Simulation summary

| formula | system | theory | partial charge of the reacting W atom at the transition state from Bader analysis [e] | partial charge of the reacting C atom at the transition state from Bader analysis [e] | partial charge of the reacting H atom at the transition state from Bader analysis [e] |
|---|---|---|---|---|---|
| bare (110) face of tungsten | reaction Hf(NMe2)4 → C8H23HfN4* + H* (by C-H scission; Hf(NMe2)4 = tetrakis(dimethylamido)hafnium) at a full inhibitor layer of trimethylamine (bound by NMe3 → C3H8N* + ½ H2; 3.4 per nm²), less one molecule per cell,, 1.48 nm² cell | r2SCAN+rVV10 | 0.16 | 0.07 | -0.11 |